Computed values

Compound; Space group; System; Functional; Remark; Formation energy [eV/atom]; measured
GeSb₂S₄; -; atomically thin sheet; DFT-LDA; -; -0.26; -
PdNi; Pm3̄m; -; DFT-LDA; doubtful: it includes the strain energy of another functional's geometry; 0.15; -
Ta₂W₂MoS₁₀; -; atomically thin sheet; r2SCAN meta-GGA; -; -1.04; -
InP₃ (indium triphosphide); R3̄m; -; PET-OMat-S (machine-learned potential); -; -0.09; -
Sr₂ScTaO₆; Pmm2; -; WC; -; -3.46; -
tetragonal BTO; -; -; DFT (PBE); -; -3.08; formation enthalpy = -1659.8 kJ/mol, or -3.4405 eV/atom (298 K)
CoPdNi₂Ge₄; Pm; -; MACE-MPA-0 (machine-learned potential); -; -0.31; -
Cr₂PSi; P6̄m2; -; DFT-LDA; doubtful: it includes the strain energy of another functional's geometry; -0.42; -